BaMnCO3F2 [P63/m], spins alternating (0001) planes by DFT-r2SCAN → largest spin moment on one atom 4.309 μB, energy relative to the ferromagnetic start 0.01 meV per Mn atom
V-Cr-Ru compound V4CrRu3 [P4/mmm] by DFT-PBEsol → energy of formation -0.25 eV per atom